Q: What does r2SCAN ΔSCF on r2SCAN+rVV10 geometries give for a surface Ti atom (bonded to 8 Si, and to Cl and W of the adsorbate; level with the adsorbate-free surface's top heavy atom; one of 2 alike) beside reacted WCl6 (split into Cl3W (on Si and Ti) and 3 × Cl (on Ti)) on bare, unpassivated (001) surface of the C54 polymorph of TiSi2 (coverage 0.64 × 10¹⁴ cm⁻²) (remark: its lab check passed, but had no case like this; the thin slab distorts; the surface is metastable, as it has a lower form; its calibration, in a metal, may not carry over; other products may be lower)?
A: The Ti 2p3/2 core-level binding energy relative to E_F (calibrated against one experimental peak) is 453.99 eV.

Q: What does PBEsol ΔSCF on r2SCAN geometries give for a Ti atom (bonded to 1 H at 1.75 Å and 6 N at 2.12 to 2.27 Å; bonded to the added H; 4.3 Å into the electrode from the electrode's outer plane) at interstitial H (3.3 Å into the electrode from the electrode's outer plane) in a stack of monoclinic ZrO2(010) between TiN(001) electrodes with 5.5 more O per nm² (remark: atoms' shifts narrowly missed their lab check; one small model of the interface; a lower structure may be missing)?
A: The Ti 2p3/2 BE (vs. E_F, calibrated to one measured line) is 455.48 eV, the Ti 2p core-electron binding energy (CEBE) minus its mean inside the electrode without the defect is -0.01 eV, the initial-state contribution to the Ti 2p core-level shift relative to the mean line position inside the electrode without the defect is -0.02 eV and the final-state contribution to the Ti 2p core-level shift relative to the mean line inside the electrode without the defect is 0.01 eV.

Task: estimate the PBEsol ΔSCF on r2SCAN+rVV10 geometries result for a surface Ti atom (bonded to 5 N, and to O of the adsorbate; 0.1 Å above the adsorbate-free surface's top heavy atom) beside reacted SOCl2 (split into OS (on Ti) and 2 × Cl (on Ti)) on bare (100) face of TiN (coverage 0.86 × 10¹⁴ cm⁻²) (remark: its lab check passed, but had no case like this; its calibration, in a metal, may not carry over; other products may be lower).
Answer: Ti 2p3/2 core-level binding energy relative to E_F (calibrated against one experimental peak) 455.26 eV